DFT results

| Crystal | Symmetry | Case | Theory | Result | expt. |
|---|---|---|---|---|---|
| pyrite-type platinic oxide | - | - | MACE-MPA-0 (machine-learned potential) | formation enthalpy -0.6 eV atom⁻¹ | PtO2 (phase not stated): formation enthalpy = -133.3 kJ/mol |
| monoclinic Ca₄H₆BrCl | C2/m | [010] axis strained by +3%, remaining dimensions unchanged | AM05 | reciprocal of the direction-averaged inverse hole effective mass 0.215 m_e | - |